Calculated properties

Formula  Space group  Case  Theory  Vacuum work function [eV]
Ni3AgAl4  P4/mmm  (110) surface, 4.1 Å film  hybrid DFT (HSE06)  4.67